Computed values

An F atom (bonded to C; one of 3 alike) of intact adsorbed CF3COOH on clean Ir(111) surface (adsorbate coverage of 0.98 per nm²) was studied in PBEsol ΔSCF on r2SCAN+rVV10 geometries (remark: not checked against measurements), where its F 1s core-electron binding energy shift (ΔCEBE) relative to F bound to C in an isolated CF3COOH molecule once the adsorbate-free substrate's work function is added equals -2.04 eV. The reaction MoO2Cl2 → MoOCl2* + O* (dissociative adsorption) on Ru(0001) clean surface (surface supercell of 1.01 nm²) was studied in r2SCAN+rVV10 (remark: other bonds change too), where its ZPE contribution to the overall reaction energy, from the separated reactants to the product equals 0.01 eV.